{"formula": "AlYLa₂N", "sg": "P4/mmm, No. 123", "xc": "PET-OMAD-S (machine-learned potential)", "energy of formation [eV per atom]": -0.8}
{"formula": "cubic AlNaCs₂F₆", "sg": "Fm3̄m, No. 225", "case": "(001)-plane biaxial strain: +1%", "xc": "r2SCAN", "energy relative to the unstrained cell [meV/atom]": 0.421, "mean in-plane stress, positive in tension [GPa]": 0.425}
{"formula": "Al₂Ni₂RuGe", "sg": "I4/mmm, No. 139", "xc": "SOGGA", "energy of formation [eV per atom]": -0.5}
{"formula": "Ti₂Nb₃TaC₃", "sg": "P3m1, No. 156", "xc": "HSE06", "calculated band gap [eV]": 0.0}